First-principles data

We ran r²SCAN+rVV10 on tricarbonyl(trimethylenemethane)ruthenium adsorbed on a full inhibitor layer of bis(dimethylamino)dimethylsilane (bound by SiMe2(NMe2)2 → SiC6H17N2* + ½ H2; 1.2 per nm²) on Pt (111), bare (supercell area of 1.67 nm²) and found that its closest C···Pt contact, C of the molecule to Pt of the surface is 1.95 Å, its precursor Ru height relative to the top of the undisturbed layer (highest heavy atom) is -2.3 Å and its net charge of the adsorbed molecule by Bader charge analysis is -0.46 e.